First-principles data

Compound & Symmetry & Case & Method & Remark & Minimum optical phonon frequency ω$_{min}$ at the Γ point (imaginary modes negative) [1/cm] \\
\hline
Fe$_3$Co$_4$PtNi$_4$ & Pmm2 & - & SevenNet-0 (machine-learned potential) & - & 67.38 \\
K$_4$ZnAs$_2$ & R$\bar{3}$m & - & PET-MAD-S 1.6+D3(BJ) (machine-learned potential) & - & 40.95 \\
Ta3WO8 & P2/m & - & SevenNet-l3i5 (machine-learned potential) & doubtful: it relaxed to a cell whose proportions differ from the given one's by over 8% & 68.43 \\
Li2SnWO6 & P4/m & - & PBEsol & - & -200.7 \\
YAlN$_2$ & C2 & - & PET-OMat-S (machine-learned potential) & - & -207.3 \\
vacancy-ordered double perovskite Cs2SnCl6 & Fm-3m & -3% biaxial strain in the (110) plane & PBE & - & 25.55 \\
tetragonal CuI & - & +2% [110] uniaxial strain & r2SCAN+rVV10 & - & -31.44 \\
BiSbS$_2$I$_2$ & Pmn2$_1$ & +0.5% [100] uniaxial strain & SevenNet-0+D3(BJ) (machine-learned potential) & - & 26.84 \\
Ga4PAs3 & Pmm2 & on the lattice of Al4PAs3 & GFN1-xTB (tight binding) & - & 45.81 \\
HfZrTi4N6 & P3m1 & - & PET-OMat-S (machine-learned potential) & - & 83.63 \\
Ti$_2$CN & P4/mmm & - & PBEsol & - & 297.6 \\
MgScSe$_2$I & I$\bar{4}$m2 & - & PBE & - & 18.15 \\